Within r2SCAN+rVV10, an O atom (in a molecule with no bond to the surface; bonded to H and C; donating an H bond to O) of intact adsorbed acetic acid on (101)-oriented α-cristobalite SiO₂ with a single-silanol surface concentration of 4.9 × 10¹⁴ cm⁻² (adsorption density 0.61 nm⁻²) is found to have an O–H bond length of 0.99 angstrom, an O–C bond length of 1.31 angstrom, a H···O hydrogen-bond length (as donor) of 1.69 angstrom and a vertical offset Δz from the highest non-H atom of the pre-adsorption surface of 2.0 angstrom.